pristine Ru(0001) against a methylated amorphous SiO2 model of SiOCH bearing 2.8 Si-CH3 and 1.4 OH groups per nm², initial uptake of bis(ethylcyclopentadienyl)ruthenium after the inhibitor 3-hexyne (100 Pa; a full layer wherever it stays), precursor partial pressure 10 Pa by transition-state theory on optB88-vdW//r2SCAN+rVV10 (no better than guessing on published processes) (remark: r2SCAN+rVV10 missed its lab check on sticking probabilities; first steps on ideal surfaces, not a film's selectivity; one patch of a glass that a learned potential made; the limits are for a further step that takes 1 s or no time; the slab may have a lower form; this approach missed its lab check on selectivity; uptake on Ru(0001) is rough; uptake on SiOCH may be too high) → lower limit of log10 of the uptake-rate ratio Ru(0001)/SiOCH at 150 °C -2.9, maximum log10 ratio of uptake rates, Ru(0001) over SiOCH, at 150 °C (upper bound) 0.8